First-principles data

Task: estimate the r²SCAN result for Sc4Hf8Ta4C15 in P2/c, no. 13.
Answer: enthalpy of formation -0.94 eV per atom

Task: estimate the r²SCAN result for La5ThNbO12 in P1, no. 1.
Answer: enthalpy of formation -3.69 eV per atom

Q: What does r²SCAN give for HfVS3 in C2/m, no. 12?
A: The enthalpy of formation is -1.59 eV per atom.

Task: estimate the r²SCAN result for Ga7SiCN7 in R3m, no. 160.
Answer: enthalpy of formation -0.55 eV per atom